Calculated properties

Calculations on the process HOCl + GeH(OH)<sub>2</sub>(SiH<sub>3</sub>) → HCl + GeH(OH)<sub>2</sub>(OSiH<sub>3</sub>) in the aqueous phase (non-ionized species at 1 mol·L⁻¹ in pure water, solvent not modeled explicitly) with DLPNO-CCSD(T)/CBS//B3LYP-D4 plus ωB97M-V/SMD solvation (remark: checked against only a few measurements) yield a Δ<sub>r</sub>G(25 °C) of -373.5 kJ mol⁻¹.
Calculations on a freestanding [100]-oriented nanowire, 0.94 nm in diameter, of tetragonal Al<sub>3</sub>Zr (I4/mmm, tetragonal) (D023, Al<sub>12</sub>Zr<sub>4</sub> per 16-atom repeat) with DFT (r2SCAN) (remark: not checked against measurements; magnetic here, unlike the bulk, perhaps spuriously) yield an energy ΔE above the bulk crystalline phase (T = 0 K) of 0.916 eV/atom and an excess energy per unit nominal surface area at 0 K of 2.00 J m⁻².
With r²SCAN+rVV10//rev-vdW-DF2, we obtain for the reaction Rh(acac)(cod)* → Rh(cod)* + acac* on Rh(111) precovered with 15.9 Zn per nm² (1.57 nm² cell, acac: acetylacetonate, cod: 1,5-cyclooctadiene) (remark: the same calculation in rev-vdW-DF2 missed its lab check on clean surfaces' barriers; the slab's lower magnetic state isn't used) an activation energy from the adsorbed reactant of 0.10 eV and an apparent activation barrier, referenced to the gas-phase reactant of -0.94 eV.
With DD-RSH-CAM, we obtain for interstitial Mn (Mn<sub>i</sub>) in tetragonal BaTiO<sub>3</sub> (remark: the perfect host is probably unstable at 0 K; a lower state may be missing; a further charge may be stable; this method missed its lab check) a most positive stable charge state of 3 e and a lower end of the stable charge-state range of 0.00 e.
With PBEsol on HSE06 geometries, we obtain for Ru on Si's site in 3C-SiC (F-43m) (3C polytype, charge +1, spin 1/2, about D2d symmetry, nucleus: Si with 4 C at 1.88 to 1.90 Å, 3.12 Å from the atom with the most spin, mean of 8 alike) a site spin magnetisation (Voronoi-cell integration) of 0.006 electrons.
With DD-PBE0 on HSE06 geometries, we obtain for a F atom occupying an O lattice site next to an Y atom occupying a Ti lattice site (F<sub>O</sub>–Y<sub>Ti</sub>) in anatase (TiO<sub>2</sub>) (charge +1, spin 1/2, about C2v symmetry, nucleus: F with 2 Ti at 2.16 to 2.18 Å and 1 Y at 2.22 Å, part of the defect, 4.55 Å from the atom with the most spin) (remark: a lower, rearranged state exists) an a<sub>iso</sub>(¹⁹F) of -3.62 MHz, an anisotropic hf coupling A<sub>aniso</sub> of ¹⁹F (A∥ = A<sub>iso</sub> + 2A_aniso) of -0.10 MHz and a site spin magnetisation (Voronoi-cell integration) of -0.001 electrons.
Calculations on an N atom (bonded to 2 C and Hf, and to Ta of the surface; one of 2 alike) of intact adsorbed HfCp(NMe2)3 on uncovered (110) face of tantalum (coverage 0.81 × 10¹⁴ cm⁻²) with r²SCAN on r²SCAN+rVV10 geometries (remark: partly dissociated, with a bond stretched by over 18%) yield a Bader charge on N in the ground state of -1.31 e, a Bader charge on N in the core-hole state, including the charge of the hole of -1.22 e, a gain in QTAIM electron population of the adsorbate due to the core hole (exaggerates the charge transfer) of 0.65 and a difference between the highest and lowest initial-state N 1s shifts of like atoms of 0.18 eV.
With transition-state theory on r²SCAN+rVV10, we obtain for the reaction SiH2Cl2(g) → SiHCl2* + H* (dissociative adsorption) at neighbouring atoms of two dimers in one row (bare Si and bare Si) on clean Si(001)-2×1 (2.36 nm² cell) (remark: this method missed its lab check on barriers; the path was followed in a higher electronic state) a log10 of the surface reaction rate constant in s⁻¹, starting from the adsorbed state, at 800 °C of 10.3 and a log10 of the surface reaction rate constant in s⁻¹, starting from the adsorbed state, at 1000 °C of 10.5.
Calculations on the recoil ejection of HfBr from the surface of initially clean amorphous HfO<sub>2</sub> in which O is replaced by 2 Br, 0.8 per square nanometre (outward-normal kick to the whole HfBr group incl. shared ligands, 5 Hf-O and 1 Br-Hf bonds to the surface, Hf 1.65 Å below the highest atom, 1.19 nm² cell, 0 K, one trajectory, 20.77 eV recoil, departing fragment = kicked atoms plus ligands that stayed on them, minus any that broke away) with r²SCAN molecular dynamics (remark: a learned potential made the glass) yield a sphere-projected magnetic moment of the leaving fragment at 119.21 fs of 0.00 Bohr magnetons, a sphere-projected magnetic moment of the leaving fragment at 145.34 fs of 0.00 Bohr magnetons, a sphere-projected magnetic moment of the leaving fragment at 172.34 fs of 0.00 Bohr magnetons, a sphere-projected magnetic moment of the leaving fragment at 205.34 fs of 0.00 Bohr magnetons, a sphere-projected magnetic moment of the leaving fragment at 249.28 fs of 0.00 Bohr magnetons and a sphere-projected magnetic moment of the leaving fragment at 291.28 fs of 0.00 Bohr magnetons.
Calculations on a C atom occupying an O lattice site next to a Si atom occupying a Zr lattice site (C<sub>O</sub>–Si<sub>Zr</sub>) in monoclinic ZrO<sub>2</sub> (P2<sub>1</sub>/c, monoclinic) (charge +1, spin 1/2, on the O site with 4 Zr at a mean 2.21 Å, about C1 symmetry, nucleus: Zr with 7 O at 2.02 to 2.41 Å, 3.39 Å from the atom with the most spin) with hybrid DFT (HSE06) (remark: this charge is never the stable one; the isotropic part is numerically unsure by about 3 MHz; the isotropic part lacks core polarization) yield a ⁹¹Zr principal hyperfine coupling constant of smallest magnitude of -4.53 MHz, an A(⁹¹Zr) principal value (middle in magnitude) of -4.64 MHz and a ⁹¹Zr hyperfine interaction tensor eigenvalue of greatest magnitude of -9.62 MHz.
Calculations on oxalic acid cleavage of the Ga-O bond in Ga(OH)<sub>2</sub>(H<sub>2</sub>O)-OGa(OH)<sub>2</sub>(H<sub>2</sub>O), a cluster model of Ga<sub>2</sub>O<sub>3</sub>, in aqueous solution (microsolvated by 3 extra waters, 1 mol/L etchant, metal binds the entering ligand first) with ωB97M-V/SMD//B3LYP-D4 (remark: this method missed its lab check; no saddle was found, so a constrained structure stands in for it; includes the metal's uptake of water; the metal may hold too few waters; forms with a further bridge, which can be much lower, were left out) yield an electronic energy change from the separated reactants to the second transition state, in which a new Ga–O bond is formed of -124.1 kJ mol⁻¹.
Calculations on a C atom (in C3H6O; bonded to 3 H and C; one of 2 alike) of reacted acetone (turned into C4H9O (with CH3 from the slab, on Si)) on amorphous SiO<sub>2</sub> bearing 2.1 trimethylsiloxy (OSiMe3) groups and 2.1 OH per nm² (coverage 0.69 × 10¹⁴ cm⁻²) with r²SCAN ΔSCF on r²SCAN+rVV10 geometries (remark: not checked against measurements; one small patch, and a learned potential made the glass; the surface is metastable, as it has a lower form; other products may be lower) yield a C 1s binding energy shift vs. C bonded to 3 H and C in gas-phase propan-2-one of -1.71 eV, an initial-state part of the C 1s shift (relative to C bonded to 3 H and C in gaseous acetone) of -0.68 eV and a final-state (screening) part of the C 1s shift (relative to C bonded to 3 H and C in gaseous acetone) of -1.03 eV.